InGeS3 (C2/m, no. 12) by rVV10 => E_form -0.5 eV per atom
Ta2MoLi (P4/mmm, no. 123), on the lattice of Ta2MoZn by SG4 => electronic DOS in a window of about ±0.2 eV centered on the Fermi energy 0.820 states/eV per atom, mean Fermi velocity ⟨v_F⟩ 3.663 10⁵ m/s
Ti3RuPt2Fe3Al3 (Imm2, no. 44) by r²SCAN (remark: doubtful) => E_form -0.7 eV per atom
Mg4STe3 (Cm, no. 8), +1% biaxial strain in the (001) plane by r²SCAN => energy relative to the unstrained structure 0.992 meV/atom, average in-plane stress (σ_xx + σ_yy)/2 (tensile > 0) 0.516 GPa
Sc2GeS4 (C2/m) by PET-MAD-S 1.6 (machine-learned potential) => incompressibility 57 GPa
TaW3 (Immm, no. 71) by LDA => E_form -0.1 eV per atom
Hf10ZnCd (I4/mmm, no. 139) by r²SCAN => E_form 0.0 eV per atom
zinc-blende magnesium selenide (F-43m, no. 216), +1.6% biaxial strain in the (001) plane by GGA-PBEsol => calculated E_g 2.4 eV; vs experimental value: unstrained MgSe (zinc blende, F-43m): band gap 4.05 eV (300 K)
Y2BiO2 (I4/mmm, no. 139), +2.4% biaxial strain in the (100) plane by HSE06 => volume per atom 21 Å3/atom
Cs2ZnF4 (I4/mmm) by HSEsol+SOC => min. optical phonon freq. at Γ (imag. as negative) 62.97 cm-1
Cd2InAl3O8 (R-3m, no. 166) by G0W0+BSE => n at 589 nm including e–h interaction 1.934
sodium cyanide (Pnma, no. 62) by r²SCAN+D4 => volume per atom 26 Å3/atom
TaRh2Al3 (P4/mmm, no. 123) by optB86b-vdW => electronic DOS in a window of about ±0.4 eV centered on the Fermi energy 0.360 states/eV per atom
Mg6TeS5 (Cm, no. 8) by r²SCAN+D3(BJ) => largest normal-mode wavenumber at the simulation cell's Brillouin-zone center 404.9 cm-1, formation energy referenced to the R-3m phases of MgTe and MgS 10.96 meV/atom
Zr3Ta2Al (Cmmm, no. 65) by AM05 (remark: doubtful: it includes the strain energy of another functional's geometry) => formation energy referenced to the Cmmm phases of Ta5Al and Zr5Al 104.0 meV/atom
Sr2Mg2CdAgSn4 (C222, no. 21) by PET-MAD-S 1.6 (machine-learned potential) => volume per atom 27 Å3/atom